{"compound": "Cu2MnSiS4", "space_group": "I-42m", "system": "neutral Mn vacancy, 32-atom cell, from the pure elements", "method": "r2SCAN+rVV10", "formation energy [eV]": 2.65}